Calculated properties

At the DFT (PBEsol) level, CaY2ZrO6 (R3, rhombohedral) (applied [0001]–[11-20] shear of +6.75%) (remark: doubtful) shows a harmonic average of the effective mass of holes over crystal directions of 2.426 m0.
According to DFT (PBEsol), alpha-cristobalite GeO2 (P41212) (+1.2% shear strain between [100] and [001]) has a harmonic average of the effective mass of holes over crystal directions of 2.706 m0, a strain energy of 0.288 meV atom⁻¹ and a shearing stress (τ) of 0.522 GPa.
At the r2SCAN meta-GGA level, chalcopyrite silver indium sulfide (I-42d, tetragonal) (uniaxially strained by -1% along [110]) shows a harmonic average of the effective mass of holes over crystal directions of 0.358 m0, a strain energy of 0.373 meV atom⁻¹ and an applied uniaxial stress (σ > 0 for tension) of -0.496 GPa.
According to r2SCAN meta-GGA, AlGaO3 (C2/c, monoclinic) (+0.8% (001) biaxial strain) has a harmonic average of the effective mass of holes over crystal directions of 2.040 m0, a strain energy of 1.198 meV atom⁻¹ and a mean in-plane stress σ_∥ (positive = tensile) of 2.718 GPa.
According to r²SCAN+D3(BJ), C6H14O5 (C2, monoclinic) (under an applied pressure of 3 GPa) (remark: doubtful) has a harmonic average of the effective mass of holes over crystal directions of 1.963 m0.
At the DFT (PBEsol) level, BeZn3TeS3 (Amm2) shows a harmonic average of the effective mass of holes over crystal directions of 0.333 m0, a modulus of rigidity (Hill average) of 35.57 GPa, an isotropic Young's modulus in the Voigt–Reuss–Hill (VRH) scheme of 91.69 GPa, a median energy of optical transitions of 5.718 eV and a Poisson's ratio ν_H in the Hill approximation of 0.289.
According to TASK, orthorhombic-I ZrO2 (Pbca) has a harmonic average of the effective mass of holes over crystal directions of 2.116 m0.
According to r²SCAN+rVV10, RbLi2BrCl2 (Immm, orthorhombic) (remark: doubtful) has a harmonic average of the effective mass of holes over crystal directions of 1.460 m0.
According to DFT (PBEsol), ScTaO4 (I41/a) (at 20 GPa) (remark: doubtful) has a harmonic average of the effective mass of holes over crystal directions of 1.248 m0.
According to LDA+SOC, face-centered cubic argon (remark: doubtful) has a harmonic average of the effective mass of holes over crystal directions of 3.411 m0.
At the DFT (PBEsol) level, Ag2CdSiSe3Te (Cm) (at 1 GPa) (remark: doubtful: the gap is so narrow that the bands may be inverted) shows a harmonic average of the effective mass of holes over crystal directions of 0.754 m0.
At the vdW-DF level, LuHBrI (P3m1, trigonal) shows a harmonic average of the effective mass of holes over crystal directions of 2.586 m0.
According to r²SCAN+D3(BJ), bismuthinite (Bi2S3) (Pnma) (-2% uniaxial strain along [001]) has a harmonic average of the effective mass of holes over crystal directions of 0.888 m0, a strain energy of 1.896 meV atom⁻¹ and an applied uniaxial stress (σ > 0 for tension) of -1.195 GPa.
According to rVV10, C4H12I4N2 (P-1) (at 3 GPa) has a harmonic average of the effective mass of holes over crystal directions of 1.207 m0.
At the WC level, KAsHf2O6 (Amm2) (at 6 GPa) shows a harmonic average of the effective mass of holes over crystal directions of 1.786 m0.
At the r2SCAN meta-GGA level, lithium tin trichloride (Pm, monoclinic) (remark: doubtful) shows a harmonic average of the effective mass of holes over crystal directions of 2.394 m0.
At the r2SCAN meta-GGA level, Pb6STe5 (C2/m) (+1% biaxial strain in the (010) plane) (remark: doubtful) shows a harmonic average of the effective mass of holes over crystal directions of 0.166 m0.
At the PBEsol+D3 level, MgCd5S6 (C222, orthorhombic) shows a harmonic average of the effective mass of holes over crystal directions of 0.350 m0.
At the PBEsol+D3(BJ) level, SbGaO2Se (P4mm, tetragonal) shows a harmonic average of the effective mass of holes over crystal directions of 0.609 m0.
According to r2SCAN meta-GGA, Ti2RuNiSb2 (I-42d, tetragonal) has a harmonic average of the effective mass of holes over crystal directions of 0.711 m0.
At the r2SCAN meta-GGA level, Rb2LiAuH6 (I4/mmm, tetragonal) (uniaxially strained by +0.5% along [100]) (remark: doubtful) shows a harmonic average of the effective mass of holes over crystal directions of 0.881 m0.
According to MGGAC, cesium uranyl chloride (C2/m, monoclinic) (+0.75% (001) biaxial strain) (remark: doubtful) has a harmonic average of the effective mass of holes over crystal directions of 5.895 m0.
At the SG4 level, AlGaSSe2 (P1, triclinic) shows a harmonic average of the effective mass of holes over crystal directions of 0.422 m0 and a ΔE vs. Pmm2 order of 1.136 meV atom⁻¹.
At the TASK level, Al5N3As2 (C2) (remark: doubtful) shows a harmonic average of the effective mass of holes over crystal directions of 1.578 m0.